First-principles data

According to HSE06 on r²SCAN geometries, silicon nitride in P63/m (structure type: β-Si3N4, biaxial loading, ε_xx = ε_yy > 0, σ_zz = 0, z ⊥ (10-10)) (remark: on a coarse k-mesh that may miss the band edges) has an E_g at σ_max(r2SCAN) of 3.00 eV. According to RPBE//rev-vdW-DF2, Sc(C2H4)Br2* → ScBr2* + C2H4* on Al/Sc-terminated Al3Sc(111) has an energy barrier for the surface reaction from the adsorbed initial state of 0.28 eV. According to HSE06 on r²SCAN geometries, an In atom (neighbours O at 2.04, 2.06, 2.13, 2.18 and 2.31 Å; nearest metal Ga at 2.92 Å; 4.5 Å from the defect) at an O vacancy (charge +1; the missing O was bonded to 1 In and 3 Zn; nearest metals In at 2.1 Å, Zn at 2.1 Å, Zn at 2.4 Å, Zn at 3.0 Å and Zn at 3.1 Å) in amorphous InGaZnO4 of low density (4.75 g/cm³) (remark: not checked against measurements; a learned potential made the glass; it may ionize in a larger cell; this method's Ga and In couplings were 30 to 70% too small in two measured radicals; the isotropic part lacks core polarization; this form is never the stable one in HSE06) has a Fermi contact term for ¹¹⁵In of 246 MHz, a ¹¹⁵In hyperfine coupling tensor principal component (smallest in magnitude) of 241 MHz, a principal ¹¹⁵In hyperfine coupling constant of intermediate magnitude of 242 MHz and an A_max(¹¹⁵In) (hyperfine principal value of largest magnitude) of 254 MHz. According to HSE06 on r²SCAN geometries, an O vacancy (charge +1; the missing O was bonded to 3 In and 1 Zn; nearest metals In at 2.1 Å, Zn at 2.2 Å, In at 2.3 Å, In at 2.5 Å and Ga at 3.3 Å) in amorphous multicomponent oxide with In, Ga and Zn cations in a mole ratio of 2:1:1 (remark: not checked against measurements; a learned potential made the glass; it may ionize in a larger cell; this form is never the stable one in HSE06) has an rms width of the whole ESR spectrum from In, Ga and H hyperfine coupling of 228.5 mT, a residual In, Ga and H hyperfine-induced ESR width without the dominant nucleus (SD of the full spectrum about its centre) of 148.6 mT and a spin participation number divided by the number of atoms in the cell (N ≈ 170) of 0.092. According to DD-PBE0 on HSE06 geometries, the Mg_Si-As_Si complex in α-quartz silica in P3221 (charge 0, spin 1/2, about C1 symmetry, nucleus: O with 2 Si at 1.61 to 1.62 Å, 2.62 Å from the atom with the most spin) (remark: HSE06, which gave the structure, may spread the hole too far) has an isotropic part of the ¹⁷O hyperfine tensor of -8.01 MHz, an axial component of the ¹⁷O hyperfine tensor, (A∥ − A_iso)/2 of -2.61 MHz, an eQV_zz/h at the ¹⁷O nucleus of -5.46 MHz and a spin density integrated over the atom's Voronoi cell of 0.013 electrons. According to ωB97M-V//ωB97X-D3(BJ), the gas-phase dissociation Ru(CO)3(py)⁻ → Ru(CO)3⁻ + pyridine (py: pyridine) (remark: not checked against measurements) has a dissociation energy at 0 K of 0.82 eV. At the ωB97M-V//ωB97X-D3(BJ) level, gaseous SiI(OMe)3 (name: iodotrimethoxysilane) shows an I 5p weight in the hole orbital created by vertical ionization of 92 %, an O 2p weight in the hole orbital created by vertical ionization of 5 % and a root-mean-square radius of the orbital emptied on vertical ionisation of 1.6 Å. At the B2GP-PLYP-D3(BJ)//ωB97X-D3(BJ) level, the gas-phase dissociative ionization e⁻ + Si(allyl)Cl3 → SiCl3 + allyl⁺ + 2 e⁻ (remark: not checked against measurements) shows a thermochemical threshold at 0 K of 11.26 eV.